Calculated properties

At the DFT (LDA) level, VF5 in Cc (remark: without LO-TO splitting) shows a highest-frequency Γ mode without LO–TO splitting of 841 cm^-1. According to DFT (r2SCAN), VSe in P-6m2 has an elastic tensor component C13 of 83.14 GPa, an elastic tensor component C33 of 345.9 GPa, an elastic tensor component C44 of 108.7 GPa, a Poisson's ratio from the Hill-averaged bulk and shear moduli of 0.221, an aggregate compressional wave velocity VP of 6.285 km/s and a speed of sound (shear waves, polycrystal) of 3.760 km/s. At the DFT (r2SCAN) level, monoclinic Tl2AgKO2 in No. 8 shows a crystallographic density Dx of 7.387 g/cm^3, a mean distance to the closest neighbouring atom of 2.297 Å, a b lattice parameter of 3.531 Å, a lattice parameter c of 6.507 Å, a β (conventional cell) of 117.3 deg and an avg. NN distance at the Ag site (3 neighbors) of 2.610 Å. At the DFT (r2SCAN) level, orthorhombic PdNi3O4 in No. 69 shows a density of states N(E) averaged over approximately EF ± 0.4 eV of 0.368 states/eV per atom, a VRH shear modulus G of 54.53 GPa, a Hill-averaged Young's modulus of 150.3 GPa, a largest normal-mode wavenumber at the simulation cell's Brillouin-zone center of 673.6 cm^-1, a mixing enthalpy with respect to P42/mmc PdO and P42/mmc NiO of 11.50 meV per atom and a Poisson's ratio from the Hill-averaged bulk and shear moduli of 0.378. According to DFT (r2SCAN), orthorhombic MgSrBaAs2 in No. 36 (under an applied pressure of 2 GPa) (remark: without LO-TO splitting) has a highest-frequency Γ mode without LO–TO splitting of 284 cm^-1. According to mBEEF, cubic AgRu in No. 221 has a computed bandgap energy of 0.00 eV. According to DFT (r2SCAN), rocksalt TlI has a one-third of the trace of the high-frequency dielectric tensor of 5.299, a n∞ (orientational average) of 2.302 and a linear birefringence (e-ray index minus o-ray index) of 0.000. Experimentally, TlI (Cmcm) has an electronic permittivity of 7.7 (square of refractive index, labelled sodium D line) and a refractive index of 2.78 (at 550 nm). According to optB88-vdW, monoclinic InTl3P2As2 in No. 5 (remark: doubtful: it includes the strain energy of another functional's geometry) has a formation energy per atom of 0.12 eV per atom. At the DFT-PBEsol level, Cd3Sn3S4Se2 in P3m1 shows a bulk modulus B0 of 69 GPa. At the DFT (r2SCAN) level, BeHg3Se2Te2 in Cmm2 shows a crystallographic density Dx of 7.354 g/cm^3, a mean distance to the closest neighbouring atom of 2.488 Å, a lattice constant a of 8.661 Å, a b lattice parameter of 8.777 Å, a lattice parameter c of 6.083 Å and an avg. NN distance at the Be site (4 neighbors) of 2.381 Å. At the DFT-PBEsol level, h-Al2Ti (-3% (100) biaxial strain, out-of-plane dimension fixed) shows a wavenumber of the lowest-lying optical phonon at the Brillouin zone centre (negative if imaginary) of 229.6 cm^-1. At the DFT-PBEsol level, rhombohedral Zn3Be2Se4Te in No. 160 (biaxially strained by -3% in the (11-20) plane) (remark: without LO-TO splitting) shows a highest-frequency Γ mode without LO–TO splitting of 570 cm^-1. At the HISS level, tetragonal SnGe2SiO8 in No. 81 shows an effective mass of electrons of 0.59 m₀. According to rVV10, orthorhombic TeO2 in No. 43 (biaxially strained by +2% in the (001) plane) has a computed bandgap energy of 2.89 eV. In the lab, unstrained TeO2 (P41212) shows an optical gap of 3.5 eV. At the MS0 level, trigonal Ti6P in No. 162 shows a formation energy per atom of -0.24 eV per atom. At the DFT (r2SCAN) level, trigonal Ga5InSb5As in No. 156 shows a wavenumber of the lowest-lying optical phonon at the Brillouin zone centre (negative if imaginary) of 28.69 cm^-1, a mean phonon thermal conductivity κph at a temperature of 300 K of 12.26 W/(m·K), a lattice thermal conductivity perpendicular to the c axis at 300 K of 14.26 W/(m·K) and an average lattice thermal conductivity of the isotopically pure crystal at 300 K of 12.43 W/(m·K). According to r2SCAN+D3(BJ)-ATM, Na2SnCl6 in P-31m has an εs of 6.1. At the DFT (LDA) level, CdSbP in I212121 shows a density of states N(E) averaged over approximately EF ± 0.2 eV of 0.012 states/eV per atom. At the DFT-PBEsol level, orthorhombic Sn2Pd in No. 58 shows a density of states N(E) averaged over approximately EF ± 0.2 eV of 0.427 states/eV per atom. According to DFT (r2SCAN), tetragonal Al2ScN3 in No. 119 has a wavenumber of the lowest-lying optical phonon at the Brillouin zone centre (negative if imaginary) of 217.1 cm^-1, a mean phonon thermal conductivity κph at a temperature of 300 K of 98.08 W/(m·K), a lattice thermal conductivity perpendicular to the c axis at 300 K of 121.7 W/(m·K) and an average lattice thermal conductivity of the isotopically pure crystal at 300 K of 98.16 W/(m·K). At the DFT-PBEsol level, tetragonal Co2MoMn in No. 123 shows a mean atomic volume of 11.3 A^3/atom. According to HISS+SOC, tetragonal Rb2Ca2SbBi in No. 99 (under uniaxial strain of -1.5% in the [100] direction) has a computed bandgap energy of 1.59 eV. At the hybrid DFT (HSE06) level, trigonal PbRaSO6 in No. 149 shows a wavenumber of the lowest-lying optical phonon at the Brillouin zone centre (negative if imaginary) of 78.04 cm^-1. According to SCAN, rhombohedral ordered AlP0.5As0.5 in No. 160 (biaxially strained by +2.25% in the (0001) plane) has an elastic strain energy of 12.27 meV per atom and a mean in-plane stress σ∥ (positive = tensile) of 3.933 GPa. According to SOGGA, tetragonal ordered Sn0.5Ge0.25Si0.25 in No. 115 has a bulk modulus B0 of 58 GPa. At the DFT (LDA) level, cubic ordered Mg0.25Hg0.75S in No. 215 (remark: without LO-TO splitting) shows a highest-frequency Γ mode without LO–TO splitting of 343 cm^-1. At the SevenNet-l3i5 (machine-learned potential) level, ZnPb2Sn2Te5 in Imm2 shows a formation energy per atom of -0.29 eV per atom. According to PET-MAD-S 1.6 (machine-learned potential), orthorhombic Ga2KF7 in No. 65 (remark: without LO-TO splitting) has a highest-frequency Γ mode without LO–TO splitting of 572 cm^-1. At the PET-OMAD-S (machine-learned potential) level, hexagonal Al3ZnY2 in No. 194 shows a formation energy per atom of -0.49 eV per atom. According to DFT-PBEsol, monoclinic Hf3N4 in No. 12 (-2.25% (001) biaxial strain, out-of-plane dimension fixed) has an elastic strain energy of 20.98 meV per atom and a mean in-plane stress σ∥ (positive = tensile) of -12.13 GPa. According to EAM (force field), rhombohedral Mg2Ti3 in No. 166 (biaxially strained by -2.4% in the (0001) plane) has a mean atomic volume of 18.8 A^3/atom. According to MACE-MPA-0 (machine-learned potential), In2Se in P-3m1 has a mean atomic volume of 28.6 A^3/atom.